Computed values

formula  symmetry  functional  electron density-of-states effective mass [m_0]  effective density of states in the conduction band at 300 K [cm^-3]  splitting between the lowest and second-lowest conduction bands [eV]  hole effective mass m_p* [m_0]  effective hole mass for density of states calculations [m_0]  VB effective density of states at 300 K [cm^-3]
LaBiGeO5  Pbca  r²SCAN  0.58  1.1e+19  0.29  17  19  2.1e+21
C13H14N2O4  P2_1  r²SCAN+rVV10  9.7  7.5e+20  0.00  3.6  3.7  1.8e+20
SrMg2H6  P4/mmm  r²SCAN  0.79  1.8e+19  1.84  0.68  1.1  3e+19
Hg4SiS6  Cc  r²SCAN  0.14  1.3e+18  1.36  1.8  3.2  1.4e+20
Sr3SnS4  I4/mmm  r²SCAN+rVV10  0.58  1.1e+19  0.04  0.18  0.56  1.1e+19
SrBiCuS3  Pnma  r²SCAN  1.5  4.6e+19  0.00  1.8  2.0  7e+19
Rb2K2O(NO2)2  Immm  r²SCAN  5.6  3.3e+20  0.03  2.0  4.7  2.5e+20
Na3Sc2RhO6  C2/m  r²SCAN  7.9  5.6e+20  0.01  4.9  7.5  5.1e+20